Simulation summary

| crystal | case | functional | remark | energy relative to adsorbed O [eV] |
|---|---|---|---|---|
| oxygen interstitial in the subsurface region of Ir(111) | weakest-bound of 6 O_ads per cell (10.3 nm⁻²) taken to its lowest-energy O_sub site ≤ 2.15 Å deep, the rest remaining O_ads | rev-vdW-DF2 | this method missed its lab check on pure metals | 2.12 |
| interstitial oxygen just below the Ni/Si-terminated (111) surface of NiSi | axes b < a < c, the most weakly bound atom of an adsorbed layer of 10.4 O atoms/nm² (8 per cell), with the others left on the surface, most stable site up to 2.15 Å deep | r²SCAN+rVV10 on rescaled rev-vdW-DF2 geometries | the same calculation in rev-vdW-DF2 missed its lab check on pure metals; the layer reconstructs the surface, and other reconstructions may be lower; metastable, as a structure with another adatom moved lies lower | 0.63 |
| subsurface O interstitial at the Si-terminated (112) surface of tetragonal MoSi$_2$ | weakest-bound of 4 O_ads per cell (4.8 nm⁻²) taken to its lowest-energy O_sub site ≤ 2.15 Å deep, the rest remaining O_ads | r²SCAN+rVV10 on rescaled rev-vdW-DF2 geometries | the same calculation in rev-vdW-DF2 missed its lab check on pure metals | 2.44 |
| subsurface interstitial O under the Ru/Si-terminated CsCl-type RuSi(110) surface | 4 O* per cell, areal density 5.5 nm⁻², weakest-binding one moved to its minimum-energy site 2.15–4.3 Å under the surface, other O* staying adsorbed | rev-vdW-DF2 | this method missed its lab check on pure metals; the layer reconstructs the surface, and other reconstructions may be lower | 3.30 |
| subsurface interstitial O under the Cu(111) surface | the most weakly bound atom of an adsorbed layer of 15.8 O atoms/nm² (8 per cell), with the others left on the surface, most stable site 2.15 to 4.3 Å deep | r²SCAN+rVV10 on rescaled rev-vdW-DF2 geometries | the same calculation in rev-vdW-DF2 missed its lab check on pure metals; metastable, as a structure with a displaced host atom lies over 1 eV lower; reference state: magnetic, but relaxed without spin; reference state: metastable, as a structure with a displaced host atom lies over 1 eV lower | -1.85 |
| O at a subsurface interstitial site of Si-terminated CoSi$_2$(111) | weakest-bound of 5 O_ads per cell (10.1 nm⁻²) taken to its lowest-energy O_sub site ≤ 2.58 Å deep, the rest remaining O_ads | rev-vdW-DF2 | this method missed its lab check on pure metals; the thin clean slab is slightly more stable with its upper planes slid; the layer reconstructs the surface, and other reconstructions may be lower; metastable, as a structure with a displaced host atom lies over 1 eV lower; reference state: metastable, as a structure with a displaced host atom lies lower | 0.93 |
| O at a subsurface interstitial site of Al-terminated Al$_3$Ti(110) | weakest-bound of 4 O_ads per cell (5.7 nm⁻²) taken to its lowest-energy O_sub site ≤ 2.15 Å deep, the rest remaining O_ads | r²SCAN+rVV10 on rescaled rev-vdW-DF2 geometries | the same calculation in rev-vdW-DF2 missed its lab check on pure metals; reference state: metastable, as a structure with another adatom moved lies lower | 0.39 |
| subsurface interstitial O under the Si-terminated TaSi2(10-12) surface | the most weakly bound atom of an adsorbed layer of 4.9 O atoms/nm² (5 per cell), with the others left on the surface, most stable site 2.15 to 4.3 Å deep | r²SCAN+rVV10 on rescaled rev-vdW-DF2 geometries | the same calculation in rev-vdW-DF2 missed its lab check on pure metals | 3.14 |